Calculated properties

gaseous MoOF, name: fluorooxomolybdenum; B2GP-PLYP-D3(BJ)//ωB97X-D3(BJ) (remark: the doublet is spin-contaminated, so the true gap may differ much); electronic energy of the doublet relative to the quartet 0.50 eV
gaseous HfCp2⁻, quartet, anion of: bis(cyclopentadienyl)hafnium; ωB97M-V//ωB97X-D3(BJ) (remark: more diffuse functions might bind the anion more); electronic energy of the doublet relative to the quartet 0.15 eV
gaseous Ir(acac)⁻, quartet, anion of: (acetylacetonato)iridium; B2GP-PLYP-D3(BJ)//ωB97X-D3(BJ) (remark: a ground state's spin is unsure); electronic energy of the doublet relative to the quartet 0.23 eV
gaseous Co(SiH3)⁻, quartet, anion of: (silyl)cobalt; PBE0-D3(BJ)//ωB97X-D3(BJ) (remark: the doublet is spin-contaminated, so the true gap may differ much; a ground state's spin is unsure); electronic energy of the doublet relative to the quartet 0.08 eV
gaseous IrCp(OH2)⁻, quartet, in loosely held pieces, anion of: aqua(cyclopentadienyl)iridium; PBE0-D3(BJ)//ωB97X-D3(BJ); electronic energy of the doublet relative to the quartet 0.22 eV
gaseous Ni(OH)(Me-amd)⁺, quartet, cation of: (N,N'-dimethylacetamidinato)(hydroxo)nickel; PBE0-D3(BJ)//ωB97X-D3(BJ) (remark: the doublet is spin-contaminated, so the true gap may differ much; a ground state's spin is unsure); electronic energy of the doublet relative to the quartet 0.09 eV
gaseous IrBr⁺, quartet, cation of: iridium monobromide; PBE0-D3(BJ)//ωB97X-D3(BJ) (remark: the doublet is spin-contaminated, so the true gap may differ much); electronic energy of the doublet relative to the quartet 0.50 eV
gaseous Ta(NEt2)⁺, quartet, rearranged, cation of: (diethylamido)tantalum; ωB97M-V//ωB97X-D3(BJ) (remark: the doublet is spin-contaminated, so the true gap may differ much; a ground state's spin is unsure); electronic energy of the doublet relative to the quartet 0.05 eV
gaseous MoEtCl3⁻, quartet, anion of: trichloro(ethyl)molybdenum; PBE0-D3(BJ)//ωB97X-D3(BJ) (remark: the doublet is spin-contaminated, so the true gap may differ much); electronic energy of the doublet relative to the quartet 0.56 eV
gaseous Ru(C6H6)⁻, quartet, anion of: (benzene)ruthenium; ωB97M-V//ωB97X-D3(BJ) (remark: the doublet is spin-contaminated, so the true gap may differ much); electronic energy of the doublet relative to the quartet 0.24 eV
gaseous Fe(PF3)⁻, quartet, anion of: (trifluorophosphine)iron; B2GP-PLYP-D3(BJ)//ωB97X-D3(BJ) (remark: the doublet is spin-contaminated, so the true gap may differ much; spin-contaminated); electronic energy of the doublet relative to the quartet 0.67 eV
gaseous Ru(OH)2⁺, quartet, cation of: dihydroxoruthenium; B2GP-PLYP-D3(BJ)//ωB97X-D3(BJ) (remark: a ground state's spin is unsure); electronic energy of the doublet relative to the quartet 0.29 eV
gaseous MoCl4(NCMe)⁻, quartet, anion of: (acetonitrile)tetrachloromolybdenum; ωB97M-V//ωB97X-D3(BJ) (remark: the doublet is spin-contaminated, so the true gap may differ much); electronic energy of the doublet relative to the quartet 0.51 eV
gaseous WOBr, name: bromooxotungsten; PBE0-D3(BJ)//ωB97X-D3(BJ) (remark: the doublet is spin-contaminated, so the true gap may differ much); electronic energy of the doublet relative to the quartet 0.57 eV
gaseous IrF⁺, quartet, cation of: iridium monofluoride; ωB97M-V//ωB97X-D3(BJ) (remark: the doublet is spin-contaminated, so the true gap may differ much); electronic energy of the doublet relative to the quartet 0.42 eV
gaseous WOCl, name: chlorooxotungsten; B2GP-PLYP-D3(BJ)//ωB97X-D3(BJ) (remark: the doublet is spin-contaminated, so the true gap may differ much); electronic energy of the doublet relative to the quartet 0.46 eV
gaseous ReMe3⁻, quartet, anion of: trimethylrhenium; r²SCAN-D4//ωB97X-D3(BJ); electronic energy of the doublet relative to the quartet 0.19 eV
gaseous Ru(OH)4⁻, quartet, anion of: tetrahydroxoruthenium; B2GP-PLYP-D3(BJ)//ωB97X-D3(BJ) (remark: the doublet is spin-contaminated, so the true gap may differ much); electronic energy of the doublet relative to the quartet 0.66 eV
gaseous CoCp(NH3)⁺, quartet, cation of: ammine(cyclopentadienyl)cobalt; PBE0-D3(BJ)//ωB97X-D3(BJ) (remark: the doublet is spin-contaminated, so the true gap may differ much); electronic energy of the doublet relative to the quartet 0.54 eV
gaseous OsF3, name: osmium trifluoride; r²SCAN-D4//ωB97X-D3(BJ) (remark: the doublet is spin-contaminated, so the true gap may differ much); electronic energy of the doublet relative to the quartet 0.38 eV
gaseous ReI5⁺, quartet, rearranged, cation of: rhenium pentaiodide; ωB97M-V//ωB97X-D3(BJ) (remark: the doublet is spin-contaminated, so the true gap may differ much; a ground state's spin is unsure); electronic energy of the doublet relative to the quartet 0.04 eV
gaseous MnBr(CO)2⁻, quartet, anion of: bromodicarbonylmanganese; r²SCAN-D4//ωB97X-D3(BJ) (remark: the doublet is spin-contaminated, so the true gap may differ much; a ground state's spin is unsure); electronic energy of the doublet relative to the quartet -0.06 eV
gaseous RhClBr2⁻, quartet, anion of: dibromochlororhodium; ωB97M-V//ωB97X-D3(BJ) (remark: a ground state's spin is unsure); electronic energy of the doublet relative to the quartet 0.04 eV
gaseous MoO(OMe), name: methoxooxomolybdenum; r²SCAN-D4//ωB97X-D3(BJ) (remark: the doublet is spin-contaminated, so the true gap may differ much); electronic energy of the doublet relative to the quartet 0.52 eV
gaseous MoO(OH), name: hydroxooxomolybdenum; r²SCAN-D4//ωB97X-D3(BJ) (remark: the doublet is spin-contaminated, so the true gap may differ much); electronic energy of the doublet relative to the quartet 0.52 eV
gaseous FeF(CO)2, name: dicarbonylfluoroiron; PBE0-D3(BJ)//ωB97X-D3(BJ) (remark: a ground state's spin is unsure); electronic energy of the doublet relative to the quartet 0.27 eV
gaseous MoH4⁺, quartet, rearranged, cation of: molybdenum tetrahydride; PBE0-D3(BJ)//ωB97X-D3(BJ) (remark: the doublet is spin-contaminated, so the true gap may differ much); electronic energy of the doublet relative to the quartet 0.27 eV
gaseous Mo(allyl)2⁺, quartet, cation of: bis(allyl)molybdenum; r²SCAN-D4//ωB97X-D3(BJ); electronic energy of the doublet relative to the quartet 0.27 eV
gaseous Nb(NtBu)Cl⁻, quartet, anion of: (tert-butylimido)chloroniobium; B2GP-PLYP-D3(BJ)//ωB97X-D3(BJ) (remark: the doublet is spin-contaminated, so the true gap may differ much; a ground state's spin is unsure); electronic energy of the doublet relative to the quartet 0.15 eV
gaseous Co(OMe)⁻, quartet, anion of: methoxocobalt; PBE0-D3(BJ)//ωB97X-D3(BJ) (remark: the doublet is spin-contaminated, so the true gap may differ much); electronic energy of the doublet relative to the quartet 0.60 eV
gaseous PtBr4⁺, quartet, cation of: platinum tetrabromide; PBE0-D3(BJ)//ωB97X-D3(BJ) (remark: a ground state's spin is unsure); electronic energy of the doublet relative to the quartet 0.17 eV
gaseous Ir(dmae)⁻, quartet, anion of: (2-dimethylaminoethoxo)iridium; PBE0-D3(BJ)//ωB97X-D3(BJ) (remark: a ground state's spin is unsure); electronic energy of the doublet relative to the quartet 0.16 eV